Computed values

With hybrid DFT (HSE06), we obtain for the Sc_Hf-Nb_Hf complex in baddeleyite-type HfO2 (charge +1, spin 1/2, about C1 symmetry, nucleus: O with 3 Hf at 2.05 to 2.20 Å, 2.61 Å from the atom with the most spin) a p-orbital spin population in the atom's PAW sphere of 0.073 electrons.
Calculations on Co_Ti in rutile TiO2 (#136) (charge +2, spin 3/2, about Cs symmetry, nucleus: O with 1 Co at 1.83 Å and 2 Ti at 2.17 to 2.20 Å, with the most spin, mean of 2 alike) with hybrid DFT (HSE06) (remark: a lower, rearranged state exists) yield a p-orbital spin population in the atom's PAW sphere of 0.679 electrons.